Calculated properties

Crystal & Case & Theory & Remark & Shortest Sc–Al bond length between adsorbate and surface [angstrom] & Shortest I–Sc bond length between adsorbate and surface [angstrom] & Longest scandium-iodine bond length in the adsorbate [angstrom] \\
\hline
ScI$_3$* on Al/Sc-terminated Al$_3$Sc(111) precovered with 5.2 I*/nm² & 1.16 nm² cell & rev-vdW-DF2 & an adsorbed state may be short-lived & 2.92 & 2.93 & 2.79 \\